DFT results

hybrid DFT (HSE06) gives hexagonal InN2STi4 (P-6m2, #187) a lowest optical phonon at the zone centre (negative if imaginary) of 81.86 cm⁻¹.